Simulation summary

Calculations on CrGaBr2F in P4/mmm (antiferromagnetic order between adjacent (100) planes) with DFT (PBEsol) yield a density of states within about 0.4 eV of the Fermi level of 0.264 states/eV per atom, a largest spin moment on one atom of 3.540 μB and an energy relative to the ferromagnetic start of 101.7 meV per Cr atom.
Calculations on Hf2Ta3Al6 in Cmmm with DFT (PBEsol) yield a density of states within about 0.4 eV of the Fermi level of 0.535 states/eV per atom.
Calculations on MgLi5Mn3Ni3 in Imm2 with HSE06 hybrid DFT yield a density of states within about 0.4 eV of the Fermi level of 0.351 states/eV per atom, a spin polarisation near the Fermi level of -28.30 % and a largest spin moment on one atom of 4.460 μB.
Experimentally, Co2MnGa (L21, Fm-3m) has an ordered moment of 3 μB (for Mn). Calculations on Co2MnGa in P4/mmm (P4/mmm configuration, 67% heteroatomic pairs) with r2SCAN meta-GGA yield a density of states within about 0.4 eV of the Fermi level of 0.820 states/eV per atom, a spin polarisation near the Fermi level of 4.43 %, a largest spin moment on one atom of 3.306 μB and an energy relative to the Fm-3m order of 39.34 meV/atom.
With HSE06 hybrid DFT, we obtain for LaCu2O4 in I41/a a density of states within about 0.4 eV of the Fermi level of 0.119 states/eV per atom, a spin polarisation near the Fermi level of 100 % and a largest spin moment on one atom of 0.484 μB.
Calculations on HfTi2PdNi3P4 in Pm (+2% (001) biaxial strain) with r2SCAN meta-GGA yield a density of states within about 0.4 eV of the Fermi level of 0.355 states/eV per atom, an energy relative to the unstrained cell of 9.979 meV/atom and a mean in-plane stress, positive in tension of 5.430 GPa.
Calculations on YTiNi in Pnma with DFT (PBEsol) yield a density of states within about 0.4 eV of the Fermi level of 1.049 states/eV per atom, a shear modulus (Hill average) of 24.83 GPa, a Young's modulus (Hill average) of 68.49 GPa, a Poisson's ratio (Hill average) of 0.379, a longitudinal speed of sound in a polycrystal of 4.658 km/s and a transverse speed of sound in a polycrystal of 2.056 km/s.
Calculations on Au7AgCuSn3 in Imm2 with BLYP yield a density of states within about 0.4 eV of the Fermi level of 0.304 states/eV per atom.